DFT results

When MoO2Cl2 adsorbed on a full inhibitor layer of CF3C2H4SH (bound by CF3C2H4SH + OH* → C3H4SF3* + H2O; 2.7 per nm²), less one molecule per cell, on amorphous Al2O3 with 7.2 OH per nm² (1.11 nm² cell) is calculated with transition-state theory on optB88-vdW//r2SCAN+rVV10 (remark: not checked against measurements; one patch of a glass that a learned potential made; the slab has a lower form; with estimated vibrations), the kB T² d ln k_des/dT for molecular desorption at 400 °C is 1.25 eV, the log10 of the rate coefficient for molecular desorption in s⁻¹ at 250 °C is 5.2, the log10 of the rate coefficient for molecular desorption in s⁻¹ at 400 °C is 7.9 and the log10 of the rate coefficient for molecular desorption in s⁻¹ at 550 °C is 9.6.

We ran transition-state theory on r2SCAN+rVV10 on MoCl5 adsorbed on a full inhibitor layer of bis(dimethylamino)dimethylsilane (bound by SiMe2(NMe2)2 + H* → SiC4H12N* + C2H7N; 2.1 per nm²), less one molecule per cell, on amorphous SiO₂ surface with an OH density of 4.1 nm⁻² (surface cell area 1.45 nm²) (remark: not checked against measurements; a better pose may have been missed; one patch of a glass that a learned potential made; the reference layer relaxed to a lower form; the slab has a lower form; with estimated vibrations) and found that its kB T² d ln k_des/dT for molecular desorption at 400 °C is 0.77 eV, its log10 of the desorption prefactor of the molecularly adsorbed species in s⁻¹ at 400 °C is 17.6, its log10 of the rate coefficient for molecular desorption in s⁻¹ at 250 °C is 10.1, its log10 of the rate coefficient for molecular desorption in s⁻¹ at 400 °C is 11.8 and its log10 of the rate coefficient for molecular desorption in s⁻¹ at 550 °C is 12.8.

When tricarbonyl(2,3-dimethylbutadiene)ruthenium adsorbed on a full inhibitor layer of acetic acid (bound by AcOH + NH2* → C2H3O2* + NH3; 4.3 per nm²) on amorphous Si3N4 with 4.3 NH2 and 4.3 NH per nm² (1.16 nm² cell) is calculated with transition-state theory on HSE06-D3(BJ)//r2SCAN+rVV10 (remark: not checked against measurements; one patch of a glass that a learned potential made; the slab has a lower form; with estimated vibrations), the kB T² d ln k_des/dT for molecular desorption at 250 °C is 0.59 eV, the log10 of the rate coefficient for molecular desorption in s⁻¹ at 150 °C is 11.4 and the log10 of the rate coefficient for molecular desorption in s⁻¹ at 250 °C is 12.7.

When bis(ethylcyclopentadienyl)ruthenium adsorbed on a full inhibitor layer of methoxytrimethylsilane (bound by SiMe3(OMe) → SiC4H11O* + ½ H2; 2.5 per nm²) on bare Ru(0001) (1.57 nm² cell) is calculated with transition-state theory on r2SCAN+rVV10 (remark: not checked against measurements; with estimated vibrations), the kB T² d ln k_des/dT for molecular desorption at 250 °C is 0.59 eV, the log10 of the desorption prefactor of the molecularly adsorbed species in s⁻¹ at 250 °C is 18.2, the log10 of the rate coefficient for molecular desorption in s⁻¹ at 150 °C is 11.1 and the log10 of the rate coefficient for molecular desorption in s⁻¹ at 250 °C is 12.5.

We ran transition-state theory on r2SCAN+rVV10 on MoO2Cl2 adsorbed on a full inhibitor layer of butanethiol (bound by BuSH + OH* → C4H9S* + H2O; 3.3 per nm²), less one molecule per cell, on amorphous HfO2 with 6.7 OH per nm² (1.19 nm² cell) (remark: not checked against measurements; one patch of a glass that a learned potential made; with estimated vibrations) and found that its kB T² d ln k_des/dT for molecular desorption at 400 °C is 1.18 eV, its log10 of the desorption prefactor of the molecularly adsorbed species in s⁻¹ at 400 °C is 18.2, its log10 of the rate coefficient for molecular desorption in s⁻¹ at 250 °C is 6.8, its log10 of the rate coefficient for molecular desorption in s⁻¹ at 400 °C is 9.4 and its log10 of the rate coefficient for molecular desorption in s⁻¹ at 550 °C is 11.0.

We ran transition-state theory on rev-vdW-DF2//r2SCAN+rVV10 on (tert-butylimido)tris(dimethylamido)tantalum adsorbed on clean W(110) surface (surface cell area 1.13 nm²) (remark: this method missed its lab check on desorption) and found that its kB T² d ln k_des/dT for molecular desorption at 250 °C is 3.98 eV, its log10 of the rate coefficient for molecular desorption in s⁻¹ at 150 °C is -23.5, its log10 of the rate coefficient for molecular desorption in s⁻¹ at 250 °C is -14.4, its log10 of the rate coefficient for molecular desorption in s⁻¹ at 350 °C is -8.2 and its log10 of the rate coefficient for molecular desorption in s⁻¹ at 450 °C is -3.8.